DFT results

| Crystal | Symmetry | System | Functional | Remark | Result |
|---|---|---|---|---|---|
| InAs (110)/NaI (100) junction | - | - | r2SCAN+rVV10 with HSE06 band edges | - | valence offset (film less substrate) 1.56 eV; conduction offset (film less substrate) -2.61 eV |
| RhTa on an a-SiO2 substrate | - | - | r2SCAN | a learned potential made the glass | effective work function 4.21 eV; work function of the parted electrode 4.26 eV; unrelaxed work of separation 1.35 J/m² |
| ScNiSb (100)/Ge (100) | - | - | r2SCAN+rVV10 | - | work of separation 1.74 J/m²; shortest distance across 2.25 Å; interface dipole -0.569 eV |
| IrO2 (101)/Sr2ZnN2 (110) interface | - | - | r2SCAN+rVV10 with HSE06 band edges | this method failed a lab check: a barrier's change between two metals on one substrate | electron barrier 0.953 eV; hole barrier 0.668 eV |
| Li2O (111)/Pd (111) interface | - | - | r2SCAN+rVV10 | this method failed a lab check: a work of adhesion's change between two substrates | work of separation 0.830 J/m²; work of adhesion (at most twice the metal's surface energy) 0.828 J/m²; contact angle 124 degrees |
| monolayer MoS2 stacked on monolayer HfNBr | - | - | r2SCAN+rVV10 with HSE06 band edges | - | electron barrier from the lower sheet into the upper -0.145 eV |
| Pt2Si (101)/Bi2O2S (021) | - | - | r2SCAN+rVV10 | this method failed a lab check: work of separation | work of separation 0.960 J/m² |
| Tb (0001)/HfN (100) | - | - | r2SCAN+rVV10 | - | work of separation 2.47 J/m²; shortest distance across 2.55 Å; contact potential 1.13 eV |
| MoB2 (10-11)/Lu2O3 (100) interface | - | - | r2SCAN+rVV10 with HSE06 band edges | this method failed a lab check: a barrier's change between two metals on one substrate | electron barrier 1.97 eV; hole barrier 3.75 eV |
| Zn2GaO2N | Cmc21 | (100) surface | r2SCAN+rVV10 | - | ionization energy 5.8 eV |
| rhombohedral InSe (0001)/AlInN2 (110) [wurtzite (10-10)] | - | - | r2SCAN+rVV10 | - | work of separation 0.420 J/m²; shortest distance across 2.89 Å; interface dipole -0.307 eV |
| Si0.09375Ge0.90625/Hg0.3125Zn0.6875S0.0625Se0.9375 on Ge(110) | - | - | HSE06 + SOC | - | hole barrier from the first layer into the second 0.973 eV; computed first layer's gap 0.749 eV; computed second layer's gap 1.29 eV |
| I41/amd BaCu2O2(001) on Fd-3m Si(110), fit 3 | - | - | r2SCAN+rVV10 with HSE06 band edges | - | valence offset (film less substrate) -1.53 eV; conduction offset (film less substrate) -0.0663 eV |
| SiO2/HfO2 (amorphous, oxide dipole layer with Sr/Na = 75/25) | - | - | r2SCAN | a learned potential made the glass | threshold shift -1.18 V; added thickness 2.31 Å; energy per cation from its crystalline oxide -1.15 eV |
| Li2SiO3 (100)/TiN (001) interface | - | - | r2SCAN+rVV10 with HSE06 band edges | - | electron barrier 2.12 eV |
| SiSe2 (010)/AgLaOS (001) junction, fit 2 | - | - | r2SCAN+rVV10 with HSE06 band edges | - | valence offset (film less substrate) -1.86 eV; conduction offset (film less substrate) -1.59 eV |
| junction between KTaxSb1−xO3 (x = 0.75) and KNbO3, pseudomorphic on PrScO3(001) | - | - | a dielectric-dependent hybrid + SOC | this method failed a lab check: barrier for electrons | electron barrier from the first layer into the second -0.826 eV |
| Au (110)/InP (110) | - | - | r2SCAN+rVV10 | - | shortest distance across 2.34 Å; interface dipole 0.411 eV |
| monolayer CH stacked on monolayer Bi2Se3 | - | - | r2SCAN+rVV10 | unreliable, as it has next to no gap | binding energy 13.1 meV/Å²; spacing 2.75 Å; interface dipole -0.313 eV |
| LuIr2 (110)/CaF2 (110) interface | - | - | r2SCAN+rVV10 with HSE06 band edges | this method failed a lab check: a barrier's change between two metals on one substrate | electron barrier 2.20 eV; hole barrier 7.29 eV |
| Pt (111)/TaB (111) | - | - | r2SCAN+rVV10 | - | work of separation 5.00 J/m²; shortest distance across 2.08 Å; contact potential 1.45 eV |
| 1L-GaTe/Re (0001) | - | - | r2SCAN+rVV10 | - | unrelaxed work of separation 1.15 J/m²; spacing 2.59 Å; work function of the contact 5.16 eV; change of vacuum level on adding the sheet -1.11 eV |
| (110)-oriented MoPt2-type VNi2 surface | - | non-spin-polarized | r2SCAN | - | work function 5.0 eV |
| monolayer MoSe2 stacked on monolayer ZrSSe | - | - | r2SCAN+rVV10 with HSE06 band edges | - | electron barrier from the lower sheet into the upper 1.08 eV |
| CaZn2As2 (0001)/GaAs (111)A junction, fit 2 | - | - | r2SCAN+rVV10 with HSE06 band edges | - | valence offset (film less substrate) 0.335 eV; conduction offset (film less substrate) 0.243 eV |
| ScSe (100)/Li2O (111) | - | - | r2SCAN+rVV10 | - | shortest distance across 2.01 Å; interface dipole 2.63 eV |
| YF3 | P-3c1 | - | evGW0 | - | computed band gap 12.6 eV |
| TiN (001)/Ta (110) interface | - | - | r2SCAN+rVV10 | - | work of separation 2.78 J/m²; work of adhesion (at most twice the metal's surface energy) 2.78 J/m²; contact angle 91.5 degrees; spacing 1.60 Å |
| F-43m CdTe(110) on F-43m ZnS(110) | - | - | r2SCAN+rVV10 with HSE06 band edges | - | valence offset (film less substrate) 1.01 eV; conduction offset (film less substrate) -1.11 eV |
| RbLuS2 (10-14)/BaSnO3 (110) junction | - | - | r2SCAN+rVV10 with HSE06 band edges | - | valence offset (film less substrate) 2.32 eV; conduction offset (film less substrate) 2.97 eV |
| junction between InxGa1−xAs (x = 0.3125) and Al0.5Ga0.5As0.625Sb0.375, pseudomorphic on GaAs(001) | - | - | HSE06 + SOC | - | electron barrier from the first layer into the second 0.581 eV; hole barrier from the first layer into the second -0.184 eV; computed first layer's gap 0.878 eV; computed second layer's gap 1.28 eV |
| P6/mmm ThIr5(10-10) on Pm-3m NiAl(110) | - | - | r2SCAN+rVV10 | - | work of separation 3.44 J/m²; shortest distance across 2.34 Å; contact potential 0.710 eV |